Task: estimate the Boltzmann equation in r2SCAN+rVV10, with As's mass set to 45.8 result for BeZnGe2As4 [I-42m] (temperature: 750, mass of: As, mass: 45.8).
Answer: mean relative phonon linewidth at 750 K (BTE, r2SCAN, one element's mass changed) 1.67 %, coherence fraction κ_C/(κ_P + κ_C) at 750 K from r2SCAN BTE calculations with one element's mass modified 1.56 %, four-phonon scattering fraction for heat-carrying modes at 750 K from the Boltzmann transport equation with r2SCAN and an altered atomic mass for one element 19.6 % and mean free path above which phonons carry half of the heat at 750 K (Boltzmann transport equation, r²SCAN, altered mass for one element) 75.5 nm

Q: What does BSE on r2SCAN give for RbH2I3O9 [P1] (element: O, site: O18)?
A: The energy of the first O K-edge peak below the conduction band minimum (BSE) is 2.3 eV and the linear dichroism in O K-edge XAS is 7.49 Mb.